Ta2 V1 (P4/mmm); DFT (PBEsol); density of states within about 0.4 eV of the Fermi energy: 1.472 states/eV per atom
As1 Ir1 La1 (I41md); DFT (r2SCAN); density of states within about 0.4 eV of the Fermi energy: 0.573 states/eV per atom
Co2 Fe2 Ni1 Pt1 (P6mm), 1/1 superlattice; PBEsol+SOC; density of states within about 0.4 eV of the Fermi energy: 1.103 states/eV per atom; largest local magnetic moment (spin contribution): 2.297 μ_B; largest single-atom μ_orb (magnitude): 0.069 μ_B
PdGa (Pm-3m); DFT (r2SCAN); density of states within about 0.4 eV of the Fermi energy: 0.339 states/eV per atom; isotropic shear modulus μ (Hill approximation): 29.13 GPa; Hill Young's modulus E_H: 82.19 GPa; single-crystal elastic constant C11: 174.2 GPa; single-crystal elastic constant C12: 143.4 GPa; single-crystal elastic constant C44: 44.53 GPa
Fe1 Ni2 W1 (P4/mmm); TPSS; density of states within about 0.4 eV of the Fermi energy: 0.770 states/eV per atom
MoCo3Pt4 (I4/mmm); DFT (r2SCAN); density of states within about 0.4 eV of the Fermi energy: 0.784 states/eV per atom; near-E_F spin polarization: -31.60 %; largest local magnetic moment (spin contribution): 2.220 μ_B
Al1 Ga1 Te2 (P4/mmm), 3/3 superlattice; DFT (r2SCAN); density of states within about 0.4 eV of the Fermi energy: 0.407 states/eV per atom
ε-Cu3Sn (Pmmn); AM05; density of states within about 0.4 eV of the Fermi energy: 0.266 states/eV per atom
Hf2Zr4Pt3Rh3 (Pmmm), 1 + 1 superlattice; vdW-DF2; density of states within about 0.4 eV of the Fermi energy: 0.608 states/eV per atom
Ni2 Sc3 Ti1 (P4/mmm); TM; density of states within about 0.4 eV of the Fermi energy: 1.013 states/eV per atom
S4 Se3 Sn2 Te1 Zr2 (P3m1), 2/2 superlattice; OFR2; density of states within about 0.4 eV of the Fermi energy: 0.187 states/eV per atom
As1 P1 Sb1 Y3 (Pmmn), 2/2 superlattice; DFT (PBEsol) (remark: doubtful: the k-mesh, or the interpolation on it, may be too coarse); density of states within about 0.4 eV of the Fermi energy: 0.144 states/eV per atom
Hf3Zr3MnInBi (P-6), 1 + 1 superlattice; DFT (r2SCAN); density of states within about 0.4 eV of the Fermi energy: 0.906 states/eV per atom
C1 Ge1 Sn1 (I41md); DFT (PBEsol); density of states within about 0.4 eV of the Fermi energy: 0.342 states/eV per atom
Nb6 S1 Te1 (P-3), 3/3 superlattice; DFT (PBEsol); density of states within about 0.4 eV of the Fermi energy: 0.561 states/eV per atom
Ga1 Li1 Rh1 Zn1 (Pm), 1/1 superlattice; OFR2; density of states within about 0.4 eV of the Fermi energy: 0.297 states/eV per atom
Nb1 S4 Ta1 (R3m), 1/1 superlattice; r2SCAN+D3(BJ); density of states within about 0.4 eV of the Fermi energy: 0.543 states/eV per atom
CdTeSe2 (C2/m); revTPSS; density of states within about 0.4 eV of the Fermi energy: 0.160 states/eV per atom
Al1 Ga2 In1 O4 (R-3m), 2/2 superlattice; DFT (r2SCAN); density of states within about 0.4 eV of the Fermi energy: 0.059 states/eV per atom
Ag4 Au2 In1 Sn1 (P3m1), 2/2 superlattice; DFT-LDA; density of states within about 0.4 eV of the Fermi energy: 0.297 states/eV per atom
cubic Laves phase HfCr2; MS-B86bl; density of states within about 0.4 eV of the Fermi energy: 0.713 states/eV per atom
Mn1 Ta5 (Cmmm); AM05; density of states within about 0.4 eV of the Fermi energy: 1.002 states/eV per atom
Ga1 Ge1 Sc1 Te1 (P2/m), 1/1 superlattice; DFT (PBEsol); density of states within about 0.4 eV of the Fermi energy: 0.450 states/eV per atom
Ir4 Li1 Mg1 Sn4 (Pmm2), 1/1 superlattice; MN15-L; density of states within about 0.4 eV of the Fermi energy: 0.385 states/eV per atom
Al1 B4 Ti1 (P6/mmm), 1/1 superlattice; DFT (PBEsol); density of states within about 0.4 eV of the Fermi energy: 0.237 states/eV per atom
C2 Fe1 Y1 (Cc); DFT (r2SCAN); density of states within about 0.4 eV of the Fermi energy: 0.548 states/eV per atom
Ca4 Cd1 Pb1 Sn1 (R-3m), 2/2 superlattice; DFT (r2SCAN); density of states within about 0.4 eV of the Fermi energy: 0.227 states/eV per atom
MnNiAl2 (P4/mmm); LAK; density of states within about 0.4 eV of the Fermi energy: 0.471 states/eV per atom; near-E_F spin polarization: -10.80 %; largest local magnetic moment (spin contribution): 3.385 μ_B
Pd1 Pt1 V6 (Pm-3), 1/1 superlattice; DFT (r2SCAN); density of states within about 0.4 eV of the Fermi energy: 1.204 states/eV per atom
Cr1 Mn1 Re1 Ta4 W1 (Pmm2), 1/1 superlattice; DFT (PBEsol); density of states within about 0.4 eV of the Fermi energy: 0.588 states/eV per atom; highest zone-center phonon frequency of the computed cell: 273.9 cm-1
In1 N1 Y1 (P3m1), 2/2 superlattice; LAK; density of states within about 0.4 eV of the Fermi energy: 0.392 states/eV per atom
Nb2V2PdIn (Cmm2), 2 + 2 superlattice; DFT (r2SCAN); density of states within about 0.4 eV of the Fermi energy: 0.757 states/eV per atom